Calculated properties

With r²SCAN with HSE06 band edges, we obtain for Pt at an interstitial site (Pt_i) in hafnon (HfSiO4) (with the pure elements as reservoirs) (remark: a lower state may be missing; not checked against measurements) a formation energy ΔEf with the Fermi level at the center of the bandgap of 6.59 eV and an equilibrium charge state for a mid-gap Fermi level of 0.00 e.